Simulation summary

| Crystal | Case | Functional | Au quadrupole splitting [mm/s] | EFG Vzz (Au) [×10²¹ V/m²] | Au quadrupolar asymmetry parameter ηQ |
|---|---|---|---|---|---|
| sylvanite (AgAuTe₄) | 197Au nuclear gamma resonance (NGR) spectrum | r2SCAN+rVV10 | 2.50 | 23.5 | 0.14 |